PtCo2 (Pnma); SOGGA; density of states within about 0.4 eV of the Fermi level 1.116 states/eV per atom; spin polarisation near the Fermi level -51.82 %; largest spin moment on one atom 1.765 μB
WVTa4 (Pmmm), 2:2 superlattice; PBEsol; formation energy 0.0 eV per atom
Al4FeMn (P4/mmm); LDA (remark: doubtful: it includes the strain energy of another functional's geometry); formation energy -0.3 eV per atom
Ti3Sn (Pm-3n); HSE03; volume 18 Å³ per atom